Calculated properties

Compound	Case	Theory	Remark	Minimum Γ-point optical phonon wavenumber (24-atom cell, without LO/TO splitting) [1/cm]	ω_max(Γ) (optical modes, 24-atom cell, no LO-TO splitting) [1/cm]
anatase TiO2 with 4 Sn for Ti in 8 formula units	one quasi-random cell, stress-free, space group P2221	DFT (PBEsol)	not checked against measurements	37	793
(Er + F)-doped rutile TiO2 (8-f.u. cell, 1 Ti replaced with Er, 1 O replaced with F)	lowest-energy arrangement identified, zero stress, space group Cm (No. 8)	DFT (PBEsol)	not checked against measurements	44	806